Q: What does r2SCAN+rVV10 give for Si_W+V_S defect complex in free-standing 2H-WS2 single layer (remark: not checked against measurements)?
A: The formation energy when neutral (from diamond-structure Si, bcc W and α-S) is 5.54 eV.